DFT results

Within harmonic transition-state theory on r2SCAN+rVV10//rev-vdW-DF2, the conversion of adsorbed CH₃CH₂OH to adsorbed CH₃CH₂O plus adsorbed hydrogen on Rh(111) covered beforehand by 1.3 hfac per nm² (1.57 nm² cell, hfac: hexafluoroacetylacetonate) (remark: the same calculation in rev-vdW-DF2 missed its lab check on clean surfaces' barriers; any barrier to entering the layer is left out; the slab's lower magnetic state isn't used) is found to have a log10 γ (reaction probability per gas-phase collision with the surface, no blocking by the layer, 300 °C) of -0.6. the reaction Co(CH2CHCH2)(CO)3* → Co(CH2CHCH2)(CO)2* + CO* on Si-terminated CoSi2(111) precovered with 5.4 CH3 per nm² (1.49 nm² cell) was studied in harmonic transition-state theory on RPBE//rev-vdW-DF2 (remark: the surface itself rearranges; any barrier to entering the layer is left out; only an estimate, as no saddle converged; may be too fast, as any rise to the separated fragments isn't counted), where its log10 γ (reaction probability per gas-phase collision with the surface, no blocking by the layer, 300 °C) equals -21.1.